When a cerium-on-tin substitution (Ce_Sn) in Zn2SnO4 (#91) is calculated with r²SCAN (remark: this charge state isn't settled), the Ce–O nearest-neighbour bond length for charge +1 is 2.13 Å and the off-center displacement of Ce (charge state +1) is 0.22 Å. When a cerium-on-zirconium substitution (Ce_Zr) in HfZrO4 (#65) is calculated with r²SCAN, the Ce–O nearest-neighbour bond length for charge -1 is 2.28 Å and the off-center displacement of Ce (charge state -1) is 0.00 Å.